{"compound": "SnAu2MgSe3Te", "space_group": "Cm", "method": "r2SCAN", "mass per unit volume [g cm⁻³]": 6.593, "mean nearest-neighbour (NN) spacing [Å]": 2.543, "cell parameter a [Å]": 8.688, "length of lattice vector b [Å]": 8.531, "lattice parameter c [Å]": 7.500, "conventional unit-cell parameter β [°]": 125.2}
{"compound": "ZrCdN2", "space_group": "R-3m", "method": "HSE06", "calculated minimum vertical band gap [eV]": 3.337, "hole conductivity effective mass (directional harmonic mean) [m0]": 0.573}
{"compound": "GaIn5As4Sb2", "space_group": "C222", "method": "PBEsol", "B_0 [GPa]": 52}
{"compound": "GeSi4C4Sn", "space_group": "P3m1", "method": "r2SCAN", "formation enthalpy [eV atom⁻¹]": 0.21}
{"compound": "Ir2NbTaLa", "space_group": "I-4m2", "method": "PET-OMAD-S (machine-learned potential)", "mean atomic volume [Å³/atom]": 20.8}
{"compound": "NiLi5", "space_group": "P-62m", "system": "at the lattice parameters of Li5Pd", "method": "PBEsol+DMFT", "maximum dynamically screened moment of a d shell in the paramagnetic state [μ_B]": 0.140, "largest instantaneous d-shell magnetic moment [μ_B]": 0.910, "quasiparticle mass enhancement 1/Z": 1.262}
{"compound": "BiLi3S4", "space_group": "I-42m", "method": "HSE06", "hole conductivity effective mass (directional harmonic mean) [m0]": 0.669, "Voigt–Reuss–Hill shear modulus [GPa]": 13.71, "Hill-averaged Young's modulus [GPa]": 35.65, "elastic constant C11 [GPa]": 39.26, "elastic constant C12 [GPa]": 23.79, "elastic constant C13 [GPa]": 25.07}
{"compound": "Ru2LaSiAs", "space_group": "I4mm", "system": "biaxially strained by -1% in the (001) plane", "method": "MS-B86bl", "mean atomic volume [Å³/atom]": 17.8}
{"compound": "Ir5Nb3", "space_group": "Amm2", "method": "PBEsol", "mean atomic volume [Å³/atom]": 15.1}
{"compound": "Hf2RuCu", "space_group": "P4/mmm", "method": "PET-OMat-S (machine-learned potential)", "mean atomic volume [Å³/atom]": 17.0}
{"compound": "TiMo4AlC2", "space_group": "P-6m2", "system": "on the lattice of TiNb4AlC2", "method": "WC", "density of states within about 0.2 eV of the Fermi energy [states/eV per atom]": 0.748}
{"compound": "W3MoSO7", "space_group": "Pm", "method": "rVV10", "mean atomic volume [Å³/atom]": 12.8}
{"compound": "Al2BiLaO6", "space_group": "R3", "system": "biaxially strained by +2% in the (0001) plane", "method": "PBEsol", "ε(0)": 53.3}
{"compound": "HfS (hafnium monosulfide)", "space_group": "I4_1md", "system": "biaxially strained by -1% in the (001) plane", "method": "PBEsol", "remark": "without LO-TO splitting", "highest phonon wavenumber at q = 0 (without LO–TO splitting) [1/cm]": 363}
{"compound": "Be3CdSeTe3", "space_group": "R3m", "method": "HSE06", "remark": "doubtful", "average electron effective mass [m0]": 0.37}
{"compound": "NbIr3", "space_group": "Pm-3m", "system": "+2.25% biaxial strain in the (001) plane, other dimensions held", "method": "SevenNet-l3i5 (machine-learned potential)", "remark": "without LO-TO splitting", "highest phonon wavenumber at q = 0 (without LO–TO splitting) [1/cm]": 158}